Ba4MgSb3O12 [Im-3m, no. 229] / r2SCAN / net magnetization 0.00 μB per atom
SrTh4V6O24 [C2, no. 5] / r2SCAN+U / ΔHf -3.12 eV/atom